Q: What does rev-vdW-DF2 give for ordered Hf0.2Ti0.8N (#87)?
A: The DOS within ~0.2 eV of E_F is 0.451 states/eV per atom.

Task: estimate the PET-MAD-S 1.6+D3(BJ) (machine-learned potential) result for BaSrTi2O6 (P4mm) (+1.6% biaxial strain in the (001) plane).
Answer: strain-induced change in total energy 6.274 meV atom⁻¹ and direction-averaged in-plane stress σ_ip (positive for tension) 5.018 GPa